| Crystal | Space group | Theory | Static dielectric constant used in AMSET | Effective phonon energy for polar optical scattering [meV] |
|---|---|---|---|---|
| BiScO$_3$ | C2/c, No. 15 | phonons at Γ and the response to a field (r2SCAN+rVV10) | 39.6 | 48 |